{"formula": "F3LiMn", "sg": "Pnma", "xc": "r²SCAN+U", "G [GPa]": 36, "elastic modulus (E) [GPa]": 92}
{"formula": "Li3Pd4Be16Al", "sg": "R3m", "xc": "DFT (r2SCAN)", "G [GPa]": 111, "elastic modulus (E) [GPa]": 257}
{"formula": "TiV2W", "sg": "Fm-3m", "xc": "DFT (r2SCAN)", "G [GPa]": 64, "elastic modulus (E) [GPa]": 170}
{"formula": "AsIn3Se3", "sg": "Cm", "xc": "r²SCAN+rVV10", "G [GPa]": 17, "elastic modulus (E) [GPa]": 43}
{"formula": "KNa2O4P", "sg": "P-421c", "xc": "DFT (r2SCAN)", "G [GPa]": 23, "elastic modulus (E) [GPa]": 58}
{"formula": "Ti5N2", "sg": "C2/c", "xc": "DFT (r2SCAN)", "G [GPa]": 97, "elastic modulus (E) [GPa]": 247}
{"formula": "ReOs2Al3Ge2", "sg": "P4/mmm", "xc": "DFT (r2SCAN)", "G [GPa]": 149, "elastic modulus (E) [GPa]": 364}
{"formula": "BAs (boron arsenide)", "sg": "P42/mnm", "xc": "DFT (r2SCAN)", "G [GPa]": 107, "elastic modulus (E) [GPa]": 252, "lab value": "BAs (cubic, F-43m): shear modulus = 128 GPa, Young's modulus = 388 GPa (single crystal)"}
{"formula": "Na3Se4", "sg": "P1", "xc": "r²SCAN+rVV10", "G [GPa]": 11, "elastic modulus (E) [GPa]": 28}
{"formula": "Ni2Pd3O8", "sg": "R-3m", "xc": "r²SCAN+U", "G [GPa]": 56, "elastic modulus (E) [GPa]": 143}
{"formula": "AuCaO6PtRh", "sg": "P2/m", "xc": "DFT (r2SCAN)", "G [GPa]": 64, "elastic modulus (E) [GPa]": 172}
{"formula": "Ge3O8Sn", "sg": "Immm", "xc": "DFT (r2SCAN)", "G [GPa]": 125, "elastic modulus (E) [GPa]": 319}